- Ta₅Zn [P-62m]: GGA-PBEsol resistivity times mean free path, ρλ (along c) 8.489 10⁻¹⁶ Ω m²
- TaW₂Mo₂ [I4/mmm]: r²SCAN resistivity times mean free path, ρλ (along c) 13.17 10⁻¹⁶ Ω m²
- WPtAu [I4mm], in the WPtNi lattice: r2SCAN+rVV10 resistivity times mean free path, ρλ (along c) 12.10 10⁻¹⁶ Ω m²
- BaSrPd₂P₂ [P-3m1]: r²SCAN (remark: doubtful: two programs disagree under PBEsol) resistivity times mean free path, ρλ (along c) 193.9 10⁻¹⁶ Ω m²
- MoCu4 [I4/m], on the lattice of MoNi4: GGA-PBEsol resistivity times mean free path, ρλ (along c) 10.15 10⁻¹⁶ Ω m²
- Ca₂Ag₃La [P4/mmm], in the Ca₂Mg₃La lattice: r²SCAN resistivity times mean free path, ρλ (along c) 17.12 10⁻¹⁶ Ω m²
- TaAu [P4/nmm], (2+2) SL: GGA-PBEsol resistivity times mean free path, ρλ (along c) 18.50 10⁻¹⁶ Ω m²
- YAuZnAl₂ [I4mm], in the YCuZnAl₂ lattice: r²SCAN resistivity times mean free path, ρλ (along c) 14.06 10⁻¹⁶ Ω m²
- BaMg₂Ge₂ [I4/mmm]: GGA-PBEsol resistivity times mean free path, ρλ (along c) 29.15 10⁻¹⁶ Ω m²
- Zr₂SnN [R3m]: GGA-PBEsol (remark: doubtful) resistivity times mean free path, ρλ (along c) 26.52 10⁻¹⁶ Ω m²
- La₃Al [I4/mmm]: r²SCAN resistivity times mean free path, ρλ (along c) 11.94 10⁻¹⁶ Ω m²
- Pt₅Pd [P4/mmm]: r²SCAN resistivity times mean free path, ρλ (along c) 5.118 10⁻¹⁶ Ω m²
- AgB [R-3m]: GGA-PBEsol resistivity times mean free path, ρλ (along c) 16.85 10⁻¹⁶ Ω m²
- Sc₃NiAu₂ [P4/mmm], in the Sc₃NiZn₂ lattice: r²SCAN resistivity times mean free path, ρλ (along c) 12.03 10⁻¹⁶ Ω m²
- TiNbNi₂Zn₂ [P-3m1]: r2SCAN+rVV10 resistivity times mean free path, ρλ (along c) 8.470 10⁻¹⁶ Ω m²
- SrRu₂As₂ [I4/mmm]: GGA-PBEsol resistivity times mean free path, ρλ (along c) 18.21 10⁻¹⁶ Ω m²